Calculated properties

Within HISS, Ga_Sn in HgSnBi2 (space group Fm-3m, cubic) (1 out of 8) is found to have an average DOS within approximately ±0.4 eV of the Fermi level of 0.526 states/eV per atom.
Sn2TiS4Se2 (space group C2/m, monoclinic) was studied in rVV10, where its average DOS within approximately ±0.4 eV of the Fermi level equals 0.240 states/eV per atom, its modulus of rigidity (Hill average) equals 18.70 GPa, its Young's modulus (Voigt–Reuss–Hill average) equals 47.92 GPa and its VRH Poisson's ratio equals 0.281.
Within LDA, Ca2Co2BC (space group Imma) is found to have an average DOS within approximately ±0.4 eV of the Fermi level of 0.504 states/eV per atom.
Within HSE12, Ca3Cu8Ga3 (space group P-1) is found to have an average DOS within approximately ±0.4 eV of the Fermi level of 0.305 states/eV per atom.